Calculated properties

At the PBEsol ΔSCF on r²SCAN+rVV10 geometries level, a surface Mo atom (bonded to O and 10 Mo, and to Mo of the adsorbate; 1.0 Å below the adsorbate-free surface's top heavy atom; one of 2 alike) beside reacted Mo(C6H6)2 (split into C6H6Mo (on Mo and O) and C6H6 (with no bond to the surface)) on Mo(110), with half a layer of O in threefold hollows (2×1) (coverage 0.89 per nm²) (remark: its lab check passed, but had no case like this; other products may be lower) shows a Mo 3d5/2 binding energy (referenced to the Fermi level, calibrated to one measured line) of 228.03 eV and a XPS chemical shift of Mo 3d5/2 from the substrate component of 0.13 eV.